DFT results

compound; method; valence-band edge of CdTe above that of BAs [eV]; conduction-band edge of CdTe above that of BAs [eV]
cadmium telluride (110) on top of boron arsenide (110); r2SCAN+rVV10 with HSE06 band edges; -0.778; -1.24